First-principles data

formula & space group & system & theory & remark & result \\
\hline
YSi3 & P-6m2 & (0001) surface & r²SCAN & - & specific surface energy 0.70 J/m^2 \\
BaLa2SbTe2 & P-3m1 & - & r2SCAN+rVV10 & - & net spin moment 0.00 μ_B/atom \\
CdAl$_2$GeAs$_4$ & I-4, No. 82 & - & a fit to the RPA's screening (on r2SCAN's bands) & - & screening parameter μ 1.18 Å⁻¹ \\
AgHfF$_7$ & P2$_1$, No. 4 & - & HSE & - & computed bandgap 2.28 eV \\
Li$_2$Mg$_3$ZrO$_6$ & C2/m, No. 12 & - & HSE & - & average volume per atom 9.6 A^3/atom \\
Na$_8$Au$_2$Te$_5$Cl$_{30}$ & P-1, No. 2 & - & r2SCAN+rVV10 & - & formation energy per atom -1.20 eV per atom \\
Ni$_2$CuAl$_3$ & Cmmm, No. 65 & neutral Vac$_{\mathrm{Cu}}$ center & r²SCAN & - & ΔM$_{tot}$ per vacancy 0.00 Bohr magnetons \\
TaNbC2 & I41/amd & (100) surface & r²SCAN & - & work function 3.59 eV \\
NaLi$_4$Mg$_4$Zn$_6$Al$_5$Te$_{20}$(3 1 0) slab & I-4, No. 82 & - & r²SCAN & may be polar & specific surface energy 0.41 J/m^2 \\
TlGa$_2$(BO$_3$)$_3$ & Cc, No. 9 & - & r2SCAN+rVV10 & - & formation energy per atom -2.14 eV per atom \\
HfZr$_3$I$_4$F$_{12}$ & C2/m, No. 12 & - & r²SCAN & - & mass per unit volume 4.57 g/cm^3; energy above the convex hull of competing phases 30 meV per atom; cohesive energy per atom 5.23 eV per atom \\
Ba$_4$As$_2$Se & I-42d, No. 122 & - & r²SCAN & - & mass per unit volume 5.20 g/cm^3; energy above the convex hull of competing phases -32 meV per atom; cohesive energy per atom 4.02 eV per atom \\